First-principles data

otherwise H-covered Si(110), band of the Si-H stretch of SiH bonded to three Si (4 modes per cell) at the reacting site after the step SiHCl3(g) → SiCl3* + H* (at two bonded surface atoms (bare Si and bare Si)), 1.3 nm² cell by PBEsol (remark: not checked against measurements; the product may have lower forms) => surface-normal component of the infrared intensity per cell 13 km/mol
dissociation of adsorbed HN(CH$_3$)$_2$ into CH$_3$NHCH$_2$* and H* on Si-terminated CoSi$_2$(111) by r²SCAN+rVV10//rev-vdW-DF2 (remark: not checked against measurements) => ΔE$_{rxn}$ (species adsorbed separately) 0.24 eV
SiO$_2$ on Si$_{0.75}$Ge$_{0.25}$(001) with the in-plane lattice parameter of the Si$_{0.75}$Ge$_{0.25}$ fixed to that of Si, Si dangling bond (backed by two Si and one Ge, a centre of the Pb family) near the interface, 0.9 Å into the Si0.75Ge0.25 from interface 1, total charge 0, reaction: Si-H + H2O → Si-OH + H2 by HSE06 (remark: one path at one site in one model; an end point may not be fully relaxed; not checked against measurements) => energy of the transition state relative to the final state 1.79 eV
amorphous Si$_3$N$_4$ with 4.3 NH$_2$ and 4.3 NH per 100 Å² of surface, reaction Si(nBu)(OH)3 → C4H11O3Si* + H* (by O-H scission, opening one of the surface's Si-N bonds; Si(nBu)(OH)3 = butyltrihydroxysilane), surface cell area 1.16 nm² by r²SCAN+rVV10 (remark: not checked against measurements; its edge-sharing tetrahedra may be unusually reactive; one patch of a glass that a learned potential made; the slab has a lower form) => energy of the adsorbed products relative to the separated reactants, with surface annealing -2.11 eV
hcp Ru(0001) (bottom) / HfSi(010) in the FeB structure (top), lower crystal first, 12:2 ratio of surface cells, max. strain 1.7%, 1° between close-packed directions of adjacent crystals by r2SCAN (remark: an idealized interface) => interface interlayer spacing, Ru below, HfSi above 2.19 angstrom, shortest Ru-Si distance between the lower Ru and the upper HfSi 2.40 angstrom, shortest Ru-Hf distance between the lower Ru and the upper HfSi 2.53 angstrom
SiHBr(ads) → SiH(ads) + Br(ads) on Si-terminated tetragonal WSi$_2$(112) by harmonic transition-state theory on RPBE//rev-vdW-DF2 => log10 of the reverse rate coefficient in s⁻¹ per surface site at 300 °C, for unit coverages of the reacting species 7.8
HfRh$_3$ (Pm$\bar{3}$m, cubic) by r²SCAN + Boltzmann transport with electron-phonon scattering (remark: this method missed its lab check) => phonon-limited electrical resistivity at 295 K 11.2 μΩ cm, EMFP at 295 K (ρλ product / phonon-limited resistivity) 6.65 nm
ligand loss from Al(N(CH$_3$)$_2$)2F* to give Al(N(CH$_3$)$_2$)F* and N(CH$_3$)$_2$* on aluminum/rhodium-terminated RhAl(110) by optB88-vdW//rev-vdW-DF2 (remark: the same calculation in rev-vdW-DF2 missed its lab check) => activation energy from the adsorbed reactant 0.75 eV, transition-state energy referenced to the vapor-phase reactant -2.14 eV
Ir (Fm$\bar{3}$m, cubic), free-standing 0.57 nm diameter [111] nanowire, 12 atoms per unit cell, T = 300 K, transport along the wire axis by PBEsol on rescaled r²SCAN geometries (remark: not checked against measurements; functionals differ widely on its moments; very sensitive to the Fermi level) => ballistic Landauer conductance 2.32 G₀, area-normalized ballistic conductance 0.705 ×10¹⁵ S/m², ballistic conductance per unit area relative to bulk 0.366, electrical conductivity normalized to the bulk value for the same constant relaxation time 0.0881, relative contribution of the majority spin channel to the total ballistic conductance 44 %
Si replacing Zn near the interface of an amorphous HfO$_2$ layer on amorphous InGaZn$_4$O$_7$, 2.3 Å deep in a-InGaZn$_4$O$_7$, measured from interface 1 by HSE06 (remark: one site in one model; shallow levels aren't counted) => equilibrium charge state over the entire bandgap of amorphous InGaZn$_4$O$_7$ 2 e
gas-phase reaction AlEt2Cl + H2O → AlEt2(OH) + HCl by PBE0-D3(BJ)//ωB97M-V (remark: not checked against measurements; the saddle lies below the separated products; the reactants first form a complex; the barrier from the reactants' complex may be much higher) => one-step activation enthalpy at 298 K relative to the separated reactants -3.3 kJ mol⁻¹
gas-phase dissociation nPrOH → CH3CH2CHOH + H, parent molecule: 1-propanol by PBE0-D3(BJ)//ωB97X-D3(BJ) (remark: not checked against measurements) => energy required to break the bond at T = 0 K 3.83 eV